Simulation summary

R-3m BaNiF6(10-10) on Fd-3m C(100) was studied in r²SCAN+rVV10, where its work of separation equals 1.40 J/m2, its closest atomic contact across the interface equals 1.35 Å and its interface dipole (ID) equals 1.75 eV.
the pyrite-type PtAs$_{2}$(100)/cubic BaZrO$_{3}$(100) interface was studied in r²SCAN+rVV10, where its work of separation equals 0.81 J/m2, its closest atomic contact across the interface equals 1.85 Å and its interface dipole (ID) equals 1.90 eV.
the monoclinic MoTe$_{2}$(001)/cubic NbC(100) interface was studied in r²SCAN+rVV10, where its work of separation equals 0.88 J/m2, its closest atomic contact across the interface equals 2.90 Å and its CPD equals 1.05 eV.
Within r²SCAN+rVV10, the trigonal BaZnO$_{2}$(01$\bar{1}$2)/cubic CdSe(100) interface is found to have a work of separation of 0.99 J/m2, a closest atomic contact across the interface of 2.15 Å and an interface dipole (ID) of -0.66 eV.